First-principles data

r2SCAN+rVV10 run on cation–anion codoped Pca2₁ HfO2 (La on 12.5% of cation sites, F on 6.25% of anion sites), σ = 0, single SQS configuration, Hf28La4O60F4 finished: average anion off-centring along the polar direction, relative to the fluorite sites = 0.271 Å
r2SCAN+rVV10 run on Ba-doped polar orthorhombic Hf0.5Zr0.5O2 (Pca2₁) with Ba on 3.12% of cation sites and charge-compensating vacancies on 1.56% of O sites, (111) thin film under +1% biaxial strain, one quasirandom Zr16Hf15BaO63 supercell finished: average anion off-centring along the polar direction, relative to the fluorite sites = 0.280 Å
r2SCAN+rVV10 run on ferroelectric Pca21-phase Hf0.5Zr0.5O2 with uncompensated V_O (1.56% of O sites), (111) thin film under -2% biaxial strain, one quasirandom Hf16Zr16O63 supercell finished: average anion off-centring along the polar direction, relative to the fluorite sites = 0.309 Å
r2SCAN+rVV10 run on polar orthorhombic Pca21 phase of HfO2 codoped with nitrogen on 1.56% and fluorine on 1.56% of the anion sites, fully relaxed Hf32O62NF supercell finished: average anion off-centring along the polar direction, relative to the fluorite sites = 0.283 Å